lanthanum-doped HfO<sub>2</sub> in the polar Pca2_1 phase, La on 6.25% of cation sites with compensating V_O on 1.56% of O sites, (001) epitaxial film, biaxial strain of +1%, alloy modelled by one Hf<sub>30</sub>La<sub>2</sub>O<sub>63</sub> SQS, spatially uniform switching via a tetragonal structure by r2SCAN+rVV10 (remark: the tetragonal structure is no minimum here, so the path may pass by others) -> mean travel of the anions relative to the cations 0.506 Å, effective charge of an anion over its travel -1.90 e